Calculated properties

## LiB3O5(100) [Pna2_1] covered by AlSb(110) [F-43m], fit 2
r2SCAN+rVV10 results
ideal work of separation (W_sep): 0.531 J/m2
minimum interfacial distance: 1.79 Å
interface dipole Δ: 0.594 eV